Computed values

With r2SCAN+D4, we obtain for HClO (space group Cc, No. 9) a V/N of 19.2 Å3/atom.